bixbyite Y2O3, V_O–Si_Y, charge +2, spin 1/2, on the Y site with 6 O at a mean 2.28 Å, about C1 symmetry, nucleus: O with 1 Si at 1.68 Å and 3 Y at 2.51 to 2.80 Å, 4.21 Å from the atom with the most spin; DD-PBE0 on HSE06 geometries; Fermi contact hyperfine coupling a_iso of ¹⁷O -11.5 MHz; anisotropic ¹⁷O hyperfine coupling constant b (A∥ = a + 2b) -1.76 MHz; electric quadrupole interaction constant eQV_zz/h of O-17 -4.12 MHz; ∫(ρ↑ − ρ↓) dV over the atom's Voronoi cell 0.030 electrons